r2SCAN with half a core hole predicts that an O atom (neighbours Zn at 1.89 Å (which has 4 O), Zn at 1.92 Å (4 O), In at 2.03 Å (6 O)) in low-density amorphous InGaZnO4 (4.75 g/cm³) (pristine, quenched model 7, 1 eV broadening, energies calibrated against the measured ZnO peak) (remark: not checked against measurements; a learned potential made the glass) has an O K-edge XAS peak cross-section (1st of 3 peaks) of 0.98 Mb, an O K-edge absorption cross section at the 2nd of 3 peaks of 0.87 Mb and a photoabsorption cross-section σ at the 3rd of 3 O K-edge peaks of 0.47 Mb.

r2SCAN with a full core hole predicts that an O atom (neighbours Ga at 1.82 Å (which has 5 O), Zn at 1.90 Å (4 O), Zn at 1.94 Å (4 O)) in amorphous oxide of Ga and Zn in the atomic ratio 2:1 (pristine, quenched model 3, 1 eV broadening, energies calibrated against the measured ZnO peak) (remark: not checked against measurements; a learned potential made the glass) has an O K-edge XAS peak cross-section (1st of 3 peaks) of 0.86 Mb, an O K-edge absorption cross section at the 2nd of 3 peaks of 1.07 Mb and a photoabsorption cross-section σ at the 3rd of 3 O K-edge peaks of 0.56 Mb.

r2SCAN with half a core hole gives an O atom (neighbours Ga at 1.82 Å (which has 4 O), Ga at 1.94 Å (5 O), Ga at 1.96 Å (5 O); 2.17 Å from the defect) at an O vacancy (charge +2; the missing O was bonded to 2 In and 1 Ga; nearest metals Ga at 2.1 Å, In at 2.2 Å, In at 2.4 Å, Ga at 2.9 Å and Ga at 3.4 Å) in amorphous oxide of In and Ga in the atomic ratio 1:2 (1 eV broadening applied, energy calibrant: measured ZnO peak) (remark: not checked against measurements; a learned potential made the glass) an O K-edge XAS peak cross-section (1st of 3 peaks) of 1.25 Mb, an O K-edge absorption cross section at the 2nd of 3 peaks of 0.81 Mb and a photoabsorption cross-section σ at the 3rd of 3 O K-edge peaks of 0.47 Mb.

r2SCAN with a full core hole predicts that an O atom (neighbours Zn at 1.93 Å (which has 4 O), Zn at 2.05 Å (4 O), Zn at 2.05 Å (4 O), Zn at 2.10 Å (5 O)) in amorphous oxide of In and Zn in the atomic ratio 1:2 (quenched structure 3 without defects, reorganized into a lower-energy form, spectrum broadened by 1 eV, energy scale aligned using the measured ZnO peak) (remark: not checked against measurements; a learned potential made the glass) has an O K-edge XAS peak cross-section (1st of 2 peaks) of 0.95 Mb and an O K-edge absorption cross section at the 2nd of 2 peaks of 0.56 Mb.

LAK with a full core hole on r2SCAN geometries gives an O atom (neighbours Ga at 1.96 Å (which has 4 O), Ga at 2.00 Å (4 O), In at 2.15 Å (5 O), In at 2.23 Å (6 O); 2.98 Å from the defect) at an O vacancy (charge +2; the missing O was bonded to 1 In and 2 Ga; nearest metals In at 2.2 Å, Ga at 2.4 Å, Ga at 2.8 Å, In at 2.9 Å and In at 3.4 Å) in amorphous In-Ga oxide (In:Ga = 1:1) (1 eV broadening, energy scale calibrated to ZnO's measured peak) (remark: not checked against measurements; a learned potential made the glass; includes a lasting rearrangement of the glass) an O K-edge XAS peak cross-section (1st of 2 peaks) of 1.95 Mb and an O K-edge absorption cross section at the 2nd of 2 peaks of 0.66 Mb.

r2SCAN with half a core hole predicts that an O atom (of a hydroxyl; neighbours Ga at 1.89 Å (which has 4 O), Zn at 2.17 Å (5 O), In at 2.19 Å (5 O); H at 1.012 Å; 1.01 Å from the defect) at interstitial H (charge +1; as a hydroxyl; nearest metals Ga at 2.5 Å, In at 2.6 Å, In at 2.6 Å, Zn at 2.8 Å and In at 2.9 Å) in amorphous In-Ga-Zn oxide (In:Ga:Zn = 2:1:1) (1 eV broadening, energy scale calibrated to ZnO's measured peak) (remark: not checked against measurements; a learned potential made the glass) has an O K-edge XAS peak cross-section (1st of 2 peaks) of 1.35 Mb and an O K-edge absorption cross section at the 2nd of 2 peaks of 0.52 Mb.

r2SCAN with a full core hole gives an O atom (of a hydroxyl; neighbours Ga at 2.02 Å (which has 5 O), In at 2.17 Å (6 O), In at 2.21 Å (6 O); H at 0.994 Å; 0.99 Å from the defect) at interstitial H (charge +1; as a hydroxyl; nearest metals Ga at 2.4 Å, Ga at 2.6 Å, Ga at 2.6 Å, In at 2.6 Å and In at 2.9 Å) in amorphous 3:2:1 indium-gallium-zinc oxide (1 eV broadening applied, energy calibrant: measured ZnO peak) (remark: not checked against measurements; a learned potential made the glass) an O K-edge XAS peak cross-section (1st of 3 peaks) of 0.97 Mb, an O K-edge absorption cross section at the 2nd of 3 peaks of 0.95 Mb and a photoabsorption cross-section σ at the 3rd of 3 O K-edge peaks of 0.97 Mb.

r2SCAN with a full core hole predicts that an O atom (neighbours Ga at 1.84 Å (which has 4 O), Zn at 1.92 Å (4 O), Zn at 2.01 Å (4 O)) in amorphous oxide of Ga and Zn in the atomic ratio 1:1 (pristine, quenched model 6, 1 eV broadening, energies calibrated against the measured ZnO peak) (remark: not checked against measurements; a learned potential made the glass) has an O K-edge XAS peak cross-section (1st of 2 peaks) of 0.89 Mb and an O K-edge absorption cross section at the 2nd of 2 peaks of 1.13 Mb.

r2SCAN with half a core hole gives an O atom (neighbours Zn at 1.93 Å (which has 4 O), Zn at 2.04 Å (4 O), In at 2.21 Å (5 O), In at 2.47 Å (6 O); 2.46 Å from the defect) at an O vacancy (charge 0; the missing O was bonded to 2 In and 2 Zn; nearest metals Zn at 1.7 Å, In at 1.8 Å, In at 2.1 Å, Zn at 2.3 Å and Zn at 3.0 Å) in amorphous In-Zn oxide (In:Zn = 1:1) (1 eV broadening, energy scale calibrated to ZnO's measured peak) (remark: not checked against measurements; a learned potential made the glass) an O K-edge XAS peak cross-section (1st of 3 peaks) of 1.12 Mb, an O K-edge absorption cross section at the 2nd of 3 peaks of 1.08 Mb and a photoabsorption cross-section σ at the 3rd of 3 O K-edge peaks of 0.78 Mb.

r2SCAN with a full core hole gives an O atom (neighbours Ga at 1.91 Å (which has 4 O), Zn at 2.03 Å (4 O), Ga at 2.13 Å (5 O), Ga at 2.21 Å (5 O); 3.1 Å from the defect) at an O vacancy (charge +2; the missing O was bonded to 2 Ga and 1 Zn; nearest metals Zn at 2.2 Å, Ga at 2.4 Å, Ga at 2.9 Å, Zn at 3.3 Å and Ga at 3.3 Å) in amorphous oxide of Ga and Zn in the atomic ratio 5:1 (1 eV broadening applied, energy calibrant: measured ZnO peak) (remark: not checked against measurements; a learned potential made the glass; includes a lasting rearrangement of the glass) an O K-edge XAS peak cross-section (1st of 3 peaks) of 1.67 Mb, an O K-edge absorption cross section at the 2nd of 3 peaks of 0.69 Mb and a photoabsorption cross-section σ at the 3rd of 3 O K-edge peaks of 0.66 Mb.

r2SCAN with a full core hole gives an O atom (neighbours In at 2.11 Å (which has 5 O), In at 2.16 Å (6 O), In at 2.31 Å (6 O), In at 2.36 Å (6 O)) in amorphous oxide of In and Zn in the atomic ratio 5:1 (pristine, quenched model 3, 1 eV broadening, energies calibrated against the measured ZnO peak) (remark: not checked against measurements; a learned potential made the glass) an O K-edge XAS peak cross-section (1st of 3 peaks) of 0.99 Mb, an O K-edge absorption cross section at the 2nd of 3 peaks of 0.80 Mb and a photoabsorption cross-section σ at the 3rd of 3 O K-edge peaks of 0.33 Mb.

r2SCAN with half a core hole gives an O atom (neighbours Zn at 1.95 Å (which has 4 O), In at 2.10 Å (5 O), In at 2.16 Å (6 O), In at 2.28 Å (6 O)) in amorphous oxide of In and Zn in the atomic ratio 2:1 (pristine, quenched model 3, 1 eV broadening, energies calibrated against the measured ZnO peak) (remark: not checked against measurements; a learned potential made the glass) an O K-edge XAS peak cross-section (1st of 2 peaks) of 0.86 Mb and an O K-edge absorption cross section at the 2nd of 2 peaks of 1.14 Mb.

r2SCAN with half a core hole predicts that an O atom (of a hydroxyl; neighbours Zn at 2.02 Å (which has 4 O), In at 2.12 Å (5 O); H at 0.978 Å; 0.98 Å from the defect) at interstitial H (charge +1; as a hydroxyl; nearest metals Zn at 2.4 Å, In at 2.4 Å, Zn at 2.6 Å, Ga at 2.7 Å and Zn at 2.9 Å) in amorphous In-Ga-Zn oxide (In:Ga:Zn = 2:2:1) (1 eV broadening, energy scale calibrated to ZnO's measured peak) (remark: not checked against measurements; a learned potential made the glass) has an O K-edge XAS peak cross-section (1st of 2 peaks) of 1.36 Mb and an O K-edge absorption cross section at the 2nd of 2 peaks of 0.60 Mb.

LAK with a full core hole on r2SCAN geometries gives an O atom (neighbours Ga at 1.83 Å (which has 4 O), Ga at 2.07 Å (5 O), In at 2.26 Å (6 O), In at 2.45 Å (6 O)) in amorphous In-Ga-Zn oxide (In:Ga:Zn = 4:1:1) (defect-free, quenched sample 6, 1 eV broadening, energy scale calibrated to ZnO's measured peak) (remark: not checked against measurements; a learned potential made the glass) an O K-edge XAS peak cross-section (1st of 4 peaks) of 1.02 Mb, an O K-edge absorption cross section at the 2nd of 4 peaks of 1.12 Mb, a photoabsorption cross-section σ at the 3rd of 4 O K-edge peaks of 0.74 Mb and an O K-edge XAS peak cross-section (peak 4 of 4) of 0.56 Mb.

r2SCAN with a full core hole predicts that an O atom (of a hydroxyl; neighbours Ga at 2.04 Å (which has 5 O), Zn at 2.08 Å (4 O); H at 0.979 Å; 0.98 Å from the defect) at interstitial H (charge +1; as a hydroxyl; nearest metals Ga at 2.4 Å, Zn at 2.5 Å, Zn at 2.6 Å, Zn at 2.8 Å and Ga at 2.9 Å) in amorphous oxide of Ga and Zn in the atomic ratio 1:2 (1 eV broadening applied, energy calibrant: measured ZnO peak) (remark: not checked against measurements; a learned potential made the glass; includes a lasting rearrangement of the glass) has an O K-edge XAS peak cross-section (1st of 2 peaks) of 1.03 Mb and an O K-edge absorption cross section at the 2nd of 2 peaks of 1.12 Mb.

r2SCAN with a full core hole predicts that an O atom (neighbours Zn at 2.02 Å (which has 5 O), In at 2.12 Å (6 O), In at 2.12 Å (5 O), In at 2.33 Å (6 O)) in amorphous 10:1:1 indium-gallium-zinc oxide (pristine, quenched model 5, 1 eV broadening, energies calibrated against the measured ZnO peak) (remark: not checked against measurements; a learned potential made the glass) has an O K-edge XAS peak cross-section (1st of 3 peaks) of 0.77 Mb, an O K-edge absorption cross section at the 2nd of 3 peaks of 1.01 Mb and a photoabsorption cross-section σ at the 3rd of 3 O K-edge peaks of 0.34 Mb.

r2SCAN with half a core hole predicts that an O atom (neighbours Zn at 1.88 Å (which has 4 O), Zn at 1.90 Å (4 O), Ga at 1.98 Å (5 O)) in amorphous oxide of Ga and Zn in the atomic ratio 1:5 (pristine, quenched model 6, 1 eV broadening, energies calibrated against the measured ZnO peak) (remark: not checked against measurements; a learned potential made the glass) has an O K-edge XAS peak cross-section (1st of 4 peaks) of 0.83 Mb, an O K-edge absorption cross section at the 2nd of 4 peaks of 1.23 Mb, a photoabsorption cross-section σ at the 3rd of 4 O K-edge peaks of 0.47 Mb and an O K-edge XAS peak cross-section (peak 4 of 4) of 0.44 Mb.

r2SCAN with half a core hole gives an O atom (neighbours Zn at 1.95 Å (which has 4 O), In at 2.12 Å (6 O), In at 2.22 Å (6 O), Zn at 2.26 Å (6 O)) in amorphous 2:1:3 indium-gallium-zinc oxide (pristine, quenched model 3, 1 eV broadening, energies calibrated against the measured ZnO peak) (remark: not checked against measurements; a learned potential made the glass) an O K-edge XAS peak cross-section (1st of 4 peaks) of 1.02 Mb, an O K-edge absorption cross section at the 2nd of 4 peaks of 0.92 Mb, a photoabsorption cross-section σ at the 3rd of 4 O K-edge peaks of 0.87 Mb and an O K-edge XAS peak cross-section (peak 4 of 4) of 0.41 Mb.